tetragonal Lu2 Mo1 O6 (101) surface (space group I-42m), 3.9 Å slab by PET-MAD-S 1.6 (machine-learned potential) -> surface energy 0.6 J/m2
rhombohedral Hf2 Mg2 Pt3 (10-11) surface (space group R-3m), 7.8 Å slab by r²SCAN -> surface energy 1.8 J/m2
MgS2 (space group R-3m), (11-20) surface, 7.9 Å film by r²SCAN+D4 (remark: doubtful: it includes the strain energy of another functional's geometry) -> surface energy 0.8 J/m2
Cd3Se2Te (space group Fdd2), (010) surface, 19.8 Å film by r²SCAN+D3(BJ)-ATM+SOC (remark: doubtful: it includes the strain energy of another functional's geometry) -> surface energy 0.4 J/m2